Calculated properties

Within HSE06 hybrid DFT, the (100) face of Ru-Rh compound Ru₃Rh (Imm2, no. 44) (thickness t = 5.4 Å) (remark: doubtful: it includes the strain energy of another functional's geometry) is found to have a surface energy per unit area of 3.4 J m-2. Within HSE06 hybrid DFT, a neutral vacancy on the Ag sublattice in MgAgCl₃ (magnesium silver chloride) (R-3, no. 148) (pure-element reservoirs, 40-atom supercell) (remark: doubtful: it includes the strain energy of another functional's geometry) is found to have a formation energy of 1.8 eV. HfZrTi6Ge4 (Amm2) was studied in DFT (PBEsol) (remark: doubtful: it relaxed to a cell whose proportions differ from the given one's by over 8%), where its bulk elastic modulus equals 136 GPa. Within r2SCAN+rVV10, a neutral Co-on-Ti antisite defect in Ti-Co-Cu compound TiCo₄Cu (F-43m, no. 216) (24 atoms/cell) (remark: doubtful) is found to have a density of states within about 0.4 eV of the Fermi energy of 0.894 states/eV per atom, a spin polarisation in the vicinity of the Fermi level of -57.56 %, a cell spin magnetic moment of 26.06 Bohr magnetons and a maximum local spin moment of 2.065 Bohr magnetons. Within rev-vdW-DF2, the (101) face of Sr-Cu-Sn compound SrCu₄Sn₂ (I4/mcm, no. 140) (thickness t = 14.0 Å) (remark: doubtful: it includes the strain energy of another functional's geometry) is found to have a surface energy per unit area of 0.9 J m-2. Within r2SCAN meta-GGA, a (010) surface slab of MnB₄ (manganese tetraboride) (t ≈ 11 Å, outermost B atoms replaced with Al) (remark: doubtful) is found to have a density of states within about 0.2 eV of the Fermi energy of 0.231 states/eV per atom, a spin polarisation in the vicinity of the Fermi level of 41.35 % and a maximum local spin moment of 0.792 Bohr magnetons. The (100) surface of Cd3Hg2SeTe4 (Imm2) (9.1 Å film) was studied in vdW-DF3-opt2, where its electron affinity equals 4.5 eV. In₂GaTeSe₂ (P3m1, no. 156) was studied in DFT-LDA, where its calculated ε(lowest unoccupied) − ε(highest occupied) equals 0.129 eV.